{"compound": "ordered Mg0.25Cd0.25Zn0.5Se", "space_group": "Pm", "method": "PBE", "calculated minimum direct band gap [eV]": 1.195}